{"compound": "RuO4 adsorbed on Ru(10-15) with a precoverage of 8.9 CO nm⁻²", "system": "in-plane cell area 1.35 nm²", "method": "RPBE//rev-vdW-DF2", "remark": "the same calculation in rev-vdW-DF2 missed its lab check on clean surfaces; the layer rearranges into a higher form than its reference, and a lower one may exist; it may split as it lands; the search may have missed a lower arrangement of the layer", "adsorption energy relative to that on the clean surface (positive = destabilized) [eV]": 3.73}
{"compound": "CH3CH2OH* on PhEt-covered Mo(110) (1.7 PhEt nm⁻²)", "system": "1.75 nm² cell, PhEt: ethylbenzene", "method": "RPBE//rev-vdW-DF2", "remark": "the same calculation in rev-vdW-DF2 missed its lab check on clean surfaces; the search may have missed a lower arrangement of the layer; the clean surface's cell may differ in width", "adsorption energy relative to that on the clean surface (positive = destabilized) [eV]": 0.29}